SrB<sub>2</sub>S<sub>4</sub>(120) [P2<sub>1</sub>/c], outermost layer 2 S, subsurface SrS, from the bulk band edges / HSE06 / electron affinity: 2.2 eV
KAu(SO<sub>4</sub>)<sub>2</sub>(100) [C2/c], outermost layer O, subsurface S, O and O / r2SCAN / theoretical gap at face: 1.52 eV
Bi<sub>12</sub>SnO<sub>20</sub>(110) [I23], outermost layer a half-occupied layer of Bi, subsurface 3 O / r2SCAN / filled surface states above valence top: 0.19 eV / tensile surface stress averaged over directions: -0.1 N/m
C<sub>20</sub>H<sub>4</sub>F<sub>10</sub>O<sub>6</sub> [P2<sub>1</sub>/c], fluorine vacancy, site 4e at 0.1 0.03 0.67 / HSE06 / transition level above valence band (+1/0): 0.52 eV / transition level below conduction band (+1/0): 4.14 eV / transition level above valence band (0/-1): 3.33 eV / transition level below conduction band (0/-1): 1.33 eV
CrBO<sub>3</sub>(10-14) [R-3c], outermost layer O, subsurface CrBO / r²SCAN+U / filled surface states above valence top: 0.22 eV / empty surface states below conduction bottom: 0.37 eV / tensile surface stress averaged over directions: 1.4 N/m
ZrSnF<sub>6</sub>(010) [P2/c], outermost layer Sn, subsurface 2 F / r²SCAN+rVV10 / tensile surface stress averaged over directions: 0.7 N/m
CdS(11-20) [P6<sub>3</sub>mc], outermost layer CdS, subsurface CdS, from the bulk band edges / r²SCAN+rVV10 / electron affinity: 4.8 eV [experimental value: CdS (wurtzite, P63mc): electron affinity 4.73 eV]
CuPt-ordered In2AsP [R3m], P on In's site, site 3a at 0 0 0, in the growth that favours it most / r²SCAN+rVV10 with HSE06 band edges / formation energy with Fermi level at valence band top (charge +2): 0.51 eV / formation energy with Fermi level at valence band top (charge +1): 1.24 eV / formation energy with Fermi level at valence band top (charge 0): 2.02 eV / formation energy with Fermi level at valence band top (charge -1): 3.52 eV
RhTe<sub>6</sub>I<sub>3</sub> [R-3c], fluorine dopant on an iodine site / r²SCAN+rVV10 with HSE06 band edges / emission width at 300 K (hole capture at charge -2): 0.32 eV
Y<sub>5</sub>Ge<sub>1.5</sub>In<sub>1.5</sub> [P6<sub>3</sub>/mcm], random solid solution / r2SCAN / mixing energy: 10.5 meV/atom / interaction parameter: 0.112 eV per shared site / density: 5.52 g/cm³ / volume above Vegard's law: 0.2 %
La<sub>11</sub>V<sub>4</sub>O<sub>26</sub>(010) [P-1], outermost layer O, subsurface O and O / r2SCAN / surface energy: 0.5 J/m²
Fe<sub>3</sub>Si [Fm-3m], dilute As dopant / r2SCAN (remark: it replaces Si; with a chemical potential of -0.62 eV for the replaced atom) / heat of solution from its element: 0.42 eV
MnPtF<sub>6</sub>(01-12) [R-3], outermost layer F, subsurface 2 F, from the bulk band edges / HSE06 / electron affinity: 5.5 eV
K<sub>3</sub>Al<sub>2</sub>As<sub>3</sub> [P2<sub>1</sub>/m], antisite arsenic on the aluminum sublattice / r²SCAN+rVV10 with HSE06 band edges (remark: further charges may be stable) / zero phonon line (hole capture at charge -2): 1.16 eV / relaxation energy (hole capture at charge -2): 0.24 eV / emission peak if radiative (hole capture at charge -2): 0.92 eV / emission width at 300 K (hole capture at charge -2): 0.29 eV
α-TeO<sub>2</sub>, copper in an interstitial position, in the growth that favours it most / r²SCAN with HSE06 band edges / formation energy with Fermi level in mid gap: 1.39 eV
Cs<sub>2</sub>Ge<sub>2</sub>Se<sub>5</sub>(010) [C2/c], outermost layer Se, subsurface 2 Se, from the bulk band edges / r²SCAN+rVV10 / electron affinity: 3.0 eV
Cu<sub>6</sub>Zn<sub>3</sub>Sn<sub>3</sub>Se<sub>4</sub>S<sub>8</sub> [Cm], magnesium dopant on a copper site, site 4b at 0.34 0.24 0.67 / HSE06 / transition level above valence band (+1/0): 0.92 eV / transition level below conduction band (+1/0): 0.01 eV
Pu<sub>2</sub>TeI<sub>2</sub> [R-3m] / r²SCAN+rVV10 / theoretical band gap with spin-orbit coupling: 0.00 eV
stannite Cu2CdSnS4 [I-42m], Cu vacancy / HSE06 / transition level above valence band (0/-1): 0.06 eV / transition level below conduction band (0/-1): 1.12 eV
La<sub>2</sub>Zn<sub>2</sub>O<sub>5</sub> [Pnma], oxygen vacancy, site 8d at 0.21 0.52 0.29 / HSE06 (remark: further charges may be stable) / transition level above valence band (+2/0): 2.05 eV / transition level below conduction band (+2/0): 1.34 eV
orthorhombic InVO<sub>4</sub>, chlorine dopant on an oxygen site, site 8f at 0 0.25 0.05 / r²SCAN with HSE06 band edges (remark: further charges may be stable) / zero phonon line (hole capture at charge 0): 3.07 eV / relaxation energy (hole capture at charge 0): 0.95 eV / mean phonon energy (hole capture at charge 0): 72 meV / lower bound on the Huang Rhys factor (hole capture at charge 0): 13.2 / classical barrier to nonradiative capture (hole capture at charge 0): 1.19 eV / emission peak if radiative (hole capture at charge 0): 2.12 eV
Y<sub>2</sub>AlSi<sub>2</sub>(011) [Immm], outermost layer YSi, subsurface Al / r2SCAN / work function: 3.4 eV
zircon-type LuAsO<sub>4</sub>(110), outermost layer 2 O, subsurface LuAs, from the bulk band edges / r2SCAN / electron affinity: 3.9 eV
4H-SiC [P63mc], N on C's site, site 2b at 1/3 2/3 0.44 / DD-RSH-CAM (remark: further charges may be stable) / transition level above valence band (+1/0): 3.31 eV / transition level below conduction band (+1/0): 0.05 eV [experimental value: SiC (4H, P63mc): defect level below the conduction band 0.066 eV (for N, donor, C site, one of two inequivalent sites), defect level below the conduction band 0.124 eV (for N, donor)]